With r2SCAN, we obtain for Zr4Si4As2SeS (space group P4mm, no. 99) a total magnetic moment per atom of 0.00 μ_B/atom.
Calculations on CuNd3O (space group Cmcm, no. 63) with r2SCAN (remark: 4f moments left out) yield a total magnetic moment per atom of 0.05 μ_B/atom.
With r2SCAN+rVV10, we obtain for HgTa4Se2 (space group I4/mmm, no. 139) a total magnetic moment per atom of 0.00 μ_B/atom.
Calculations on VZrSi (space group Pnma, no. 62) with r2SCAN yield a total magnetic moment per atom of 0.00 μ_B/atom.
Calculations on titanium monoantimonide (space group P213, no. 198) with r2SCAN yield a total magnetic moment per atom of 0.00 μ_B/atom.
With r2SCAN+U, we obtain for Ba4Sr5Mn8TiO27 (space group R3m) a total magnetic moment per atom of 0.00 μ_B/atom.
With r2SCAN, we obtain for AgNiF3 (space group Pnma) a total magnetic moment per atom of 0.00 μ_B/atom.
Calculations on MoTaSb3S4 (space group P-1, no. 2) with r2SCAN+D4 yield a total magnetic moment per atom of 0.00 μ_B/atom.
Calculations on B4As3P (space group Pmc21) with r2SCAN yield a total magnetic moment per atom of 0.00 μ_B/atom.
Calculations on Mo3ReAsTe7 (space group Pm) with r2SCANh yield a total magnetic moment per atom of 0.00 μ_B/atom.
With r2SCAN, we obtain for Ca3Sc3AlSi2 (space group Fmmm) a total magnetic moment per atom of 0.00 μ_B/atom.
Calculations on LiNiAl2 (space group P63/mmc) with r2SCAN yield a total magnetic moment per atom of 0.00 μ_B/atom.
With r2SCAN, we obtain for NiZn2 (space group P-3m1) a total magnetic moment per atom of 0.00 μ_B/atom.
With r2SCAN, we obtain for ScAu2Al (space group Cmcm) a total magnetic moment per atom of 0.00 μ_B/atom.
With optB86b-vdW, we obtain for Mo3HSF23 (space group I4mm, no. 107) a total magnetic moment per atom of 0.00 μ_B/atom.
With HSE06, we obtain for K6Si2H5S4F (space group P1, no. 1) a total magnetic moment per atom of 0.00 μ_B/atom.
With r2SCAN, we obtain for dicalcium stannate (space group Pnma, no. 62) a total magnetic moment per atom of 0.00 μ_B/atom.
With r2SCAN, we obtain for Rh16Sr5O32 (space group P1, no. 1) (remark: the magnetic order is undecided) a total magnetic moment per atom of 0.00 μ_B/atom.
Calculations on Sn3NiBa2 (space group P-62m, no. 189) with r2SCAN yield a total magnetic moment per atom of 0.00 μ_B/atom.
Calculations on CuLi4NaSb2 (space group R3m, no. 160) with r2SCAN yield a total magnetic moment per atom of 0.00 μ_B/atom.
With r2SCAN, we obtain for Mg2SrAs2 (space group P-3m1, no. 164) a total magnetic moment per atom of 0.00 μ_B/atom.
Calculations on Pd2B (space group P-3m1, no. 164) with r2SCAN yield a total magnetic moment per atom of 0.00 μ_B/atom.
Calculations on In7Au9Th8 (space group F-43m, no. 216) with r2SCAN yield a total magnetic moment per atom of 0.00 μ_B/atom.
With r2SCAN, we obtain for Hf9Rb2N12 (space group P31m, no. 157) a total magnetic moment per atom of 0.00 μ_B/atom.
With r2SCAN, we obtain for ScCsTe2 (space group I4/mcm, no. 140) a total magnetic moment per atom of 0.00 μ_B/atom.
Calculations on Al2CuPS2 (space group I-4m2, no. 119) with r2SCAN yield a total magnetic moment per atom of 0.00 μ_B/atom.
With r2SCAN+U, we obtain for CuTcO4 (space group Fd-3m) a total magnetic moment per atom of 0.00 μ_B/atom.
Calculations on Hg3Ti5Br10 (space group Cm) with rev-vdW-DF2 yield a total magnetic moment per atom of 0.00 μ_B/atom.
Calculations on V4Sb7Se17 (space group P1) with r2SCAN+D4 (remark: the magnetic order is undecided) yield a total magnetic moment per atom of 0.25 μ_B/atom.
Calculations on K3Er2P3O12 (space group C2/c, no. 15) with r2SCAN (remark: 4f moments left out) yield a total magnetic moment per atom of 0.00 μ_B/atom.
Calculations on Ti2NbTc2 (space group R-3m) with r2SCAN yield a total magnetic moment per atom of 0.00 μ_B/atom.
Calculations on In2Ag5O6 (space group P-31m, no. 162) with r2SCAN yield a total magnetic moment per atom of 0.00 μ_B/atom.